Calculated properties

At the r2SCAN+rVV10 level, Ag₂Te₂Se (20-1) (space group R-3m) shows a specific surface energy of 0.38 J m⁻².